formula & symmetry & case & functional & remark & computed energy band gap [eV] & lab value \\
\hline
rhombohedral AlBN2 & R3m & at p = 4.5 GPa & B1WC & - & 4.4 & - \\
rhombohedral PbHg3ZnTe5 & R3m & - & DFT (PBEsol) & doubtful: the gap is so narrow that the bands may be crossed or inverted & 0.1 & - \\
tetragonal Hf2CuIn & P4/mmm & - & r2SCAN meta-GGA & - & 0.0 & - \\
shirokshinite (K0.5Na0.5MgSi2O5F) & - & -4.5% strain applied along the [100] axis & DFT (PBEsol) & - & 5.2 & - \\
monoclinic InGa2Al3As4Sb2 & Cm & +1.5% strain applied along the [100] axis & HISS & - & 1.1 & - \\
tetragonal Bi2O2Te & I4/mmm & - & LDA (VWN) & - & 0.0 & - \\
rhombohedral GaAl2B2Sb5 & R3m & - & HSE06 hybrid DFT & - & 0.2 & - \\
rhombohedral Pd & R-3m & - & optPBE-vdW & - & 0.0 & Pd (phase not stated): band gap 0 eV (a metal, no gap) \\